Computed values

Mn substituted for Si at the (131) twin boundary in TiSi₂ (C54 structure), 2.74 solute atoms per nm², with a the shortest axis and c the longest by PBEsol -> local magnetic moment on the Mn solute 2.52 Bohr magnetons
Mn solute at the bcc Mo Σ13 (431)[-111] STGB, substituted for Mo, areal solute concentration 0.99 atoms/nm² by PBEsol (remark: the functionals differ on the solute's moment) -> local magnetic moment on the Mn solute 0.70 Bohr magnetons